Simulation summary

According to HSE06 ΔSCF on r²SCAN geometries, a Zn atom (neighbours O at 1.96, 1.97, 1.99 and 2.02 Å; nearest metal In at 2.96 Å; 2.57 Å from the defect) at interstitial H (charge +1; as a hydroxyl; nearest metals Zn at 2.6 Å, Zn at 2.6 Å and In at 3.1 Å) in low-density a-InGaZnO<sub>4</sub> (ρ = 4.75 g/cm³) (remark: not checked against measurements; a learned potential made the glass; without the cell's charged background, about 0.2 eV higher per unit of positive charge) has a Zn 2p chemical shift in binding energy, referenced to the average of all Zn sites in the defect-free film of -0.21 eV.
According to HSE06 ΔSCF on r²SCAN geometries, a vacancy–Cu defect pair (V<sub>O</sub>–Cu<sub>Zn</sub>) in zincite (OZn) (charge -1, atom: Zn with 3 O at 2.01 to 2.02 Å and 1 Cu at 2.52 Å, 1.7 Å from the defect) (remark: such values missed their lab check, which had only other elements) has a ΔBE(Zn 2p) vs. defect-free bulk of -0.20 eV.
According to LAK ΔSCF on r²SCAN geometries, a Zn atom (neighbours O at 1.93, 2.00 and 2.02 Å; H at 1.70 Å; nearest metal Zn at 2.72 Å; 1.7 Å from the defect) at an O vacancy holding one H (charge -1; as H on metal; the missing O was bonded to 1 In, 1 Ga and 1 Zn; nearest metals Zn at 1.9 Å, In at 2.2 Å, Ga at 2.4 Å, Ga at 3.0 Å and Ga at 3.4 Å) in amorphous In-Ga-Zn oxide (In:Ga:Zn = 2:1:1) (remark: not checked against measurements; a learned potential made the glass; metals trap two of the electrons, and in HSE06 such forms are almost never as stable as charge +1; includes a lasting rearrangement of the glass; without the cell's charged background, about 0.2 eV higher per unit of positive charge) has a Zn 2p chemical shift in binding energy, referenced to the average of all Zn sites in the defect-free film of 0.20 eV.
At the r²SCAN ΔSCF level, a Zn atom (neighbours O at 1.93, 1.95 and 2.04 Å; H at 1.63 Å; nearest metal Zn at 2.88 Å; 1.63 Å from the defect) at an O vacancy holding one H (charge -1; as H on metal; the missing O was bonded to 2 In, 1 Ga and 1 Zn; nearest metals Zn at 1.9 Å, Ga at 2.0 Å, In at 2.1 Å, In at 2.4 Å and Ga at 3.4 Å) in amorphous 3:1:2 indium-gallium-zinc oxide (remark: not checked against measurements; a learned potential made the glass; it may ionize in a larger cell; metals trap two of the electrons, and in HSE06 such forms are almost never as stable as charge +1; without the cell's charged background, about 0.2 eV higher per unit of positive charge) shows a Zn 2p chemical shift in binding energy, referenced to the average of all Zn sites in the defect-free film of 0.49 eV.
At the LAK ΔSCF on r²SCAN geometries level, a Zn atom (neighbours O at 1.92, 1.96, 2.00 and 2.27 Å; nearest metal Zn at 2.83 Å) in amorphous 1:3:6 indium-gallium-zinc oxide (undefected host, quenched structure no. 1) (remark: not checked against measurements; a learned potential made the glass) shows a Zn 2p chemical shift in binding energy, referenced to the average of all Zn sites in the defect-free film of 0.63 eV.
According to LAK ΔSCF on r²SCAN geometries, a Zn atom (neighbours O at 1.94, 1.95, 1.97 and 2.00 Å; nearest metal Zn at 2.85 Å; 3.74 Å from the defect) at interstitial H (charge +1; as a hydroxyl; nearest metals Zn at 2.5 Å, Zn at 2.6 Å, In at 2.7 Å, In at 3.0 Å and Zn at 3.3 Å) in amorphous 5:1:6 indium-gallium-zinc oxide (remark: not checked against measurements; a learned potential made the glass; without the cell's charged background, about 0.2 eV higher per unit of positive charge) has a Zn 2p chemical shift in binding energy, referenced to the average of all Zn sites in the defect-free film of -0.58 eV.
According to LAK ΔSCF on r²SCAN geometries, the metal atom (of those within 4 Å) whose 1s level changes most at an O vacancy (charge +2) in a-In-Zn-O (cation ratio In:Zn = 1:2) (remark: not checked against measurements; a learned potential made the glass; without the cell's charged background, about 0.2 eV higher per unit of positive charge; some sites include a lasting rearrangement of the glass) has a mean Zn 2p core-level binding-energy shift over 4 Zn sites (relative to the Zn mean in the defect-free film) of 0.75 eV, a minimum Zn 2p core-level binding-energy shift over 4 Zn sites (relative to the Zn mean in the defect-free film) of 0.54 eV and a XPS binding-energy shift of Zn 2p from the zinc average in the defect-free film (highest value among 4 sites where the probed atom is Zn) of 1.09 eV.
According to HSE06 ΔSCF on r²SCAN geometries, a Zn atom (neighbours O at 1.94, 2.04 and 2.07 Å; H at 1.66 Å; nearest metal Ga at 2.83 Å; 1.66 Å from the defect) at an O vacancy holding one H (charge +1; as H on metal; the missing O was bonded to 1 In, 1 Ga and 1 Zn; nearest metals Zn at 1.8 Å, In at 2.2 Å, Ga at 2.7 Å, Zn at 3.3 Å and Zn at 3.7 Å) in amorphous 1:3:2 indium-gallium-zinc oxide (remark: not checked against measurements; a learned potential made the glass; without the cell's charged background, about 0.2 eV higher per unit of positive charge) has a Zn 2p chemical shift in binding energy, referenced to the average of all Zn sites in the defect-free film of 0.22 eV.
At the LAK ΔSCF on r²SCAN geometries level, a Zn atom (neighbours O at 1.92, 1.94 and 2.09 Å; H at 1.76 Å; nearest metal Zn at 2.95 Å; 1.76 Å from the defect) at an O vacancy holding two H (charge +2; as one H on metal and a hydroxyl; the missing O was bonded to 3 In and 1 Zn; nearest metals Zn at 2.1 Å, In at 2.1 Å, In at 2.2 Å, In at 2.7 Å and Zn at 2.8 Å) in amorphous In-Zn oxide (In:Zn = 1:3) (remark: not checked against measurements; a learned potential made the glass; without the cell's charged background, about 0.2 eV higher per unit of positive charge) shows a Zn 2p chemical shift in binding energy, referenced to the average of all Zn sites in the defect-free film of 0.23 eV.
At the LAK ΔSCF on r²SCAN geometries level, a Zn atom (neighbours O at 1.94, 1.95 and 2.08 Å; H at 1.70 Å; nearest metal Zn at 2.75 Å; 1.7 Å from the defect) at interstitial H (charge -1; as H on metal; nearest metals Zn at 1.7 Å, In at 1.8 Å, In at 2.4 Å, In at 3.1 Å and Zn at 3.6 Å) in amorphous In-Ga-Zn oxide (In:Ga:Zn = 2:1:2) (remark: not checked against measurements; a learned potential made the glass; usually not the lowest form at this charge; without the cell's charged background, about 0.2 eV higher per unit of positive charge) shows a Zn 2p chemical shift in binding energy, referenced to the average of all Zn sites in the defect-free film of 0.02 eV.
According to LAK ΔSCF on r²SCAN geometries, a random atom in amorphous In-Ga-Zn oxide (In:Ga:Zn = 1:1:4) (defect-free) (remark: not checked against measurements; a learned potential made the glass) has an E<sub>b</sub>(Zn 2p, lowest of 8 sites) − E<sub>b</sub>(Zn 2p, defect-free film mean) of -0.23 eV, a maximum ΔE<sub>B</sub>(Zn 2p) over 8 sites, referenced to the mean for Zn in the defect-free film of 0.47 eV and a Zn 2p ΔBE spread (1σ over 8 sites) of 0.22 eV.
At the HSE06 ΔSCF on r²SCAN geometries level, a Zn atom (with a share of the trapped electrons; neighbours O at 1.94 and 2.09 Å; nearest metal Zn at 2.36 Å; 2.7 Å from the defect) at interstitial H (charge -1; as a hydroxyl; nearest metals Zn at 2.4 Å, Ga at 2.4 Å, Zn at 2.4 Å, Zn at 2.7 Å and Zn at 2.7 Å) in a-Ga-Zn-O (cation ratio Ga:Zn = 1:2) (remark: not checked against measurements; a learned potential made the glass; metals trap two of the electrons, and in HSE06 such forms are almost never as stable as charge +1; without the cell's charged background, about 0.2 eV higher per unit of positive charge) shows a Zn 2p chemical shift in binding energy, referenced to the average of all Zn sites in the defect-free film of 0.11 eV.
According to r²SCAN ΔSCF, a Zn atom (neighbours O at 1.84, 1.91, 2.02 and 2.18 Å; nearest metal In at 2.98 Å; 3.22 Å from the defect) at interstitial H (charge +1; as a hydroxyl; nearest metals In at 2.7 Å, Ga at 2.7 Å, In at 2.8 Å, In at 2.8 Å and Ga at 3.2 Å) in amorphous 4:2:3 indium-gallium-zinc oxide (remark: not checked against measurements; a learned potential made the glass; without the cell's charged background, about 0.2 eV higher per unit of positive charge) has a Zn 2p chemical shift in binding energy, referenced to the average of all Zn sites in the defect-free film of 0.43 eV.
At the r²SCAN ΔSCF level, a Zn atom (neighbours O at 1.89, 1.90 and 1.90 Å; nearest metal Zn at 3.06 Å; 2.28 Å from the defect) at an O vacancy (charge +2; the missing O was bonded to 2 In and 2 Zn; nearest metals Zn at 2.3 Å, In at 2.6 Å, Zn at 2.8 Å, In at 2.8 Å and Ga at 3.1 Å) in amorphous 5:1:3 indium-gallium-zinc oxide (remark: not checked against measurements; a learned potential made the glass; includes a lasting rearrangement of the glass; without the cell's charged background, about 0.2 eV higher per unit of positive charge) shows a Zn 2p chemical shift in binding energy, referenced to the average of all Zn sites in the defect-free film of 1.23 eV.
According to LAK ΔSCF on r²SCAN geometries, the metal atom (of those within 4 Å) whose 1s level changes most at an O vacancy (charge +2) in a-Ga-Zn-O (cation ratio Ga:Zn = 1:5) (remark: not checked against measurements; a learned potential made the glass; without the cell's charged background, about 0.2 eV higher per unit of positive charge; some sites include a lasting rearrangement of the glass) has a mean Zn 2p core-level binding-energy shift over 7 Zn sites (relative to the Zn mean in the defect-free film) of 0.81 eV, a minimum Zn 2p core-level binding-energy shift over 7 Zn sites (relative to the Zn mean in the defect-free film) of -0.13 eV and a XPS binding-energy shift of Zn 2p from the zinc average in the defect-free film (highest value among 7 sites where the probed atom is Zn) of 1.27 eV.
At the HSE06 ΔSCF level, a Zn atom (bonded to 4 O at 1.90 to 2.08 Å; 3.9 Å into the amorphous InGa3Zn2O8 from the interface) in a stack of amorphous InGa<sub>3</sub>Zn<sub>2</sub>O<sub>8</sub> with an amorphous Al<sub>2</sub>O<sub>3</sub> overlayer (remark: atoms' shifts narrowly missed their lab check; one small model of the interface) shows a Zn 2p XPS peak shift towards higher binding energy from the average position inside the amorphous InGa<sub>3</sub>Zn<sub>2</sub>O<sub>8</sub> of 0.45 eV.
At the HSE06 ΔSCF on r²SCAN geometries level, the nearest metal to an H on metal at an O vacancy holding one H (charge +1) in a-Ga-Zn-O (cation ratio Ga:Zn = 1:1) (remark: not checked against measurements; a learned potential made the glass; without the cell's charged background, about 0.2 eV higher per unit of positive charge; some sites include a lasting rearrangement of the glass) shows a mean Zn 2p core-level binding-energy shift over 4 Zn sites (relative to the Zn mean in the defect-free film) of 0.11 eV, a minimum Zn 2p core-level binding-energy shift over 4 Zn sites (relative to the Zn mean in the defect-free film) of 0.00 eV and a XPS binding-energy shift of Zn 2p from the zinc average in the defect-free film (highest value among 4 sites where the probed atom is Zn) of 0.29 eV.
At the r²SCAN ΔSCF on HSE06 geometries level, a Zn atom (bonded to 4 O at 1.89 to 2.01 Å; 6.5 Å into the amorphous In3GaZn2O8 from the interface) in a stack of amorphous In<sub>3</sub>GaZn<sub>2</sub>O<sub>8</sub> with an amorphous Al<sub>2</sub>O<sub>3</sub> overlayer (remark: atoms' shifts narrowly missed their lab check; one small model of the interface) shows a Zn 2p XPS peak shift towards higher binding energy from the average position inside the amorphous In<sub>3</sub>GaZn<sub>2</sub>O<sub>8</sub> of -0.26 eV.